1. HfO2 (No. 29), missing oxygen atom (v_O), on the O site with 4 Hf neighbours at a mean 2.18 Å, net spin 1 μB at charge -1 and 0 μB at charge -2: r2SCAN + one-dimensional multiphonon theory with HSE06 coupling (remark: such values missed their lab check badly, and real capture can be far faster) direct multiphonon electron capture cross-section at 300 K, charge state -1 2.3e-18 cm²
2. GaN, gold interstitial (Au_i), net spin 0 μB at charge +1 and 1 μB at charge 0, in a metastable form at charge +1: DD-r2SCAN + one-dimensional multiphonon theory with HSE06 coupling (remark: one vibration describes it poorly; other routes probably dominate; such values missed their lab check badly, and real capture can be far faster) direct multiphonon electron capture cross-section at 300 K, charge state +1 2.3e-14 cm²